First-principles data

Crystal; Case; Theory; Remark; Result
bilayer of GaSe-type Ga2SeTe (Te-Ga-Ga-Se from the bottom) on SnSe2 in AbC BaaB stacking; site letters run upward, cations lowercase and anions uppercase, layers constrained to equal in-plane lattice constants; optB86b-vdW; "not checked against measurements; rough, as the gap is nearly or fully closed"; "dipole potential step (upper vacuum relative to lower vacuum) 81.0 mV; interlayer shear mode of rigid layers 13.3 cm^-1; rigid-layer compressional mode frequency 24.1 cm^-1"
antiparallel bilayer of H-WTe2 on GaS midway between AbbA BaB and AbbA CbC stacking; site letters run upward, cations lowercase and anions uppercase, layers constrained to equal in-plane lattice constants; optB86b-vdW; not checked against measurements; dipole potential step (upper vacuum relative to lower vacuum) 13.0 mV
bilayer of H-WSTe (S-W-Te from the bottom) in AbA AcA stacking; stacking listed bottom to top, anions in uppercase; optB86b-vdW; "not checked against measurements; rough, as the gap is nearly or fully closed"; dipole potential step (upper vacuum relative to lower vacuum) 2663.4 mV
bilayer of HfSSe (S-Hf-Se from the bottom) in AbC AcB stacking; stacking listed bottom to top, anions in uppercase; optB86b-vdW; not checked against measurements; "dipole potential step (upper vacuum relative to lower vacuum) 42.9 mV; interlayer shear mode of rigid layers 11.9 cm^-1; rigid-layer compressional mode frequency 28.0 cm^-1"